compound & space group & system & theory & cleavage energy E$_{cl}$ [J m-2] \\
\hline
ordered Hf$_{0.75}$Ti$_{0.25}$Se$_{2}$ & #166 & sheet, layer number N = 1 & r²SCAN+D3(BJ) & 0.32 \\
VSe$_{2}$ (vanadium(IV) selenide) & #64 & sheet, layer number N = 1 & rVV10 & 0.43 \\
ordered W$_{0.5}$Mo$_{0.5}$S$_{1.5}$Se$_{0.5}$ & #26 & sheet, 2-layer slab & r²SCAN+D3(BJ) & 0.49 \\
PtSe$_{2}$Br$_{2}$ & #12 & sheet, layer number N = 1 & r²SCAN+rVV10 & 0.31 \\